DFT results

Crystal; Case; Functional; Remark; Formation energy at the electrode's Fermi level (against hcp Ti and bcc Ta) [eV]
Ti_Ta substitution in the TiN(001)/amorphous Ta2O5/TiN(001) sandwich containing 5.2 extra O per nm²; 2.6 Å from the electrode's outer plane at interface 1, at a site bonded to 1 N + 6 O, 8.6×10¹³ per cm²; DFT-HSE06; "one site in one model; a hybrid's energy for a metal is a doubtful reference; not checked against measurements"; -0.22